Computed values

CoPt2Ni in Pmm2, (110) surface, 8.6 Å film / HSE06 (remark: doubtful: the cells may be in different spin or electronic states, so their differences needn't come from the stated change) / average DOS within approximately ±0.2 eV of the Fermi level 0.314 states/eV per atom / spin polarization near the Fermi level -24.09 % / highest spin magnetic moment among all atomic sites 2.436 μ_B
Hf₃RuZn₂, (110) slab, ~9 Å thick, outermost Ru replaced by Mn / r²SCAN / average DOS within approximately ±0.2 eV of the Fermi level 0.842 states/eV per atom
CrB-type MnB / r²SCAN / average DOS within approximately ±0.2 eV of the Fermi level 0.317 states/eV per atom / ⟨v_F⟩ 3.369 10⁵ m/s / spin polarization near the Fermi level 10.02 % / highest spin magnetic moment among all atomic sites 2.234 μ_B
Ti₇Nb₃(010) surface in C2/m, 9.2-Å-thick slab / HSEsol / average DOS within approximately ±0.2 eV of the Fermi level 1.105 states/eV per atom
MgIn₂P₂(101̄0) surface in P6₃/mmc, 10.2-Å-thick slab / HSE06 / average DOS within approximately ±0.2 eV of the Fermi level 0.502 states/eV per atom
Sc₂CoAs(010) surface in Amm2, 10.7-Å-thick slab / r²SCAN / average DOS within approximately ±0.2 eV of the Fermi level 0.476 states/eV per atom / spin polarization near the Fermi level -39.53 % / highest spin magnetic moment among all atomic sites 1.835 μ_B
Ag₈Cu in P1̄ / r2SCAN+SOC / average DOS within approximately ±0.2 eV of the Fermi level 0.245 states/eV per atom
Ta₃TiC₂Sn₂ in P3m1 / HSE06 / average DOS within approximately ±0.2 eV of the Fermi level 0.334 states/eV per atom